{"compound": "free-standing HfO2 slab (parent phase: polar orthorhombic Pca21, orientation: (100), cation layers: 6)", "system": "polar axis c, 1×2 cell, bare, doped with 2 Y for Hf and 1 O vacancy per 51 Å² cell, dopants in the middle layers", "method": "LDA on r²SCAN+rVV10 geometries", "remark": "not checked against measurements; the doped film is only metastable", "ΔE_sol (host + bixbyite Y2O3 → doped host + monoclinic HfO2) [eV per Y]": 0.562, "magnitude of the doping-induced change in the vacuum-level step [eV]": 0.38}